Calculated properties

[rev-vdW-DF2] TaNbRu (space group Fmm2) (remark: doubtful: it includes the strain energy of another functional's geometry): mixing enthalpy with respect to I4/mmm Ta₂Ru and I4/mmm Nb₂Ru = -2.964 meV per atom